Computed values

amorphous In-Ga-Zn oxide (In:Ga:Zn = 1:4:1), O atom (bonded to 1 In and 2 Ga; 2.78 Å from the defect) at an O vacancy (charge 0; the missing O was bonded to 1 In and 2 Ga; nearest metals Ga at 1.3 Å, In at 1.9 Å, Ga at 2.0 Å, Zn at 3.3 Å and Ga at 3.4 Å); DFT (r2SCAN) (remark: not checked against measurements; a learned potential made the glass; with the core hole its sign may differ); initial-state O 1s binding-energy shift (relative to its element's mean in the defect-free film) 0.19 eV; initial-state O 1s binding-energy shift (relative to the same atom without the defect) 0.37 eV
In-Ga-Zn oxide (amorphous, 2:1:3 metal atomic ratio), O atom (bonded to 2 In and 1 Ga; 3.60 Å from the defect) at interstitial H (charge -1; as a hydroxyl; nearest metals Ga at 2.3 Å, Zn at 2.6 Å, Ga at 2.6 Å, In at 2.8 Å and In at 2.8 Å); DFT (r2SCAN) (remark: not checked against measurements; a learned potential made the glass; metals trap two of the electrons, and in HSE06 such forms are almost never as stable as charge +1; includes a lasting rearrangement of the glass; without the cell's charged background, about 0.2 eV higher per unit of positive charge; with the core hole its sign may differ); initial-state O 1s binding-energy shift (relative to its element's mean in the defect-free film) -0.05 eV; initial-state O 1s binding-energy shift (relative to the same atom without the defect) 0.17 eV
In-Ga-Zn oxide (amorphous, 10:1:1 metal atomic ratio), O atom (bonded to 3 In and 1 Ga; 2.88 Å from the defect) at an O vacancy with one H 3.6 Å away (charge -1; as H on metal; the missing O was bonded to 3 In and 1 Zn; the metals nearest to the vacant site are In at 1.7 Å, In at 2.0 Å, In at 2.3 Å, In at 3.5 Å and In at 3.9 Å); DFT (r2SCAN) (remark: not checked against measurements; a learned potential made the glass; it may ionize in a larger cell; metals trap two of the electrons, and in HSE06 such forms are almost never as stable as charge +1; without the cell's charged background, about 0.2 eV higher per unit of positive charge; with the core hole its sign may differ); initial-state O 1s binding-energy shift (relative to its element's mean in the defect-free film) 0.24 eV; initial-state O 1s binding-energy shift (relative to the same atom without the defect) 0.07 eV
In-Zn-O in the amorphous phase (In:Zn at. ratio 1:2), O atom (bonded to 4 Zn; 3.21 Å from the defect) at an O vacancy (charge 0; the missing O was bonded to 4 Zn; nearest metals Zn at 1.6 Å, Zn at 1.7 Å, Zn at 1.8 Å, Zn at 2.4 Å and Zn at 3.4 Å); DFT (r2SCAN) (remark: not checked against measurements; a learned potential made the glass; with the core hole its sign may differ); initial-state O 1s binding-energy shift (relative to its element's mean in the defect-free film) 0.58 eV; initial-state O 1s binding-energy shift (relative to the same atom without the defect) 0.00 eV